manganese cobalt boride MnCoB3 (Cmcm) / r2SCAN / crystallographic density Dx: 6.31 g/cm^3 / energy relative to competing phases: 28 meV per atom / cohesion energy: 5.60 eV atom⁻¹ / density of states at the Fermi energy: 0.30 per eV per atom
CaNi2Zn3 (P6/mmm) / r²SCAN+rVV10 / V/N: 15.2 Å³ per atom
calcium niobium oxide CaNb4O11 (P6_322) / r2SCAN / V/N: 12.9 Å³ per atom
SeSi (Pnma) / r²SCAN+rVV10 / crystallographic density Dx: 4.06 g/cm^3 / energy relative to competing phases: 404 meV per atom / cohesion energy: 3.73 eV atom⁻¹